Simulation summary

Task: estimate the rVV10 result for InGeSbSe4 (No. 160) (+6.75% shear strain between [11-20] and [0001]) (remark: without LO-TO splitting).
Answer: ω_max(Γ) 200 cm^-1

Task: estimate the DFT-LDA result for AgIr2Cu (P4/mmm).
Answer: cell volume per atom 13.8 A^3/atom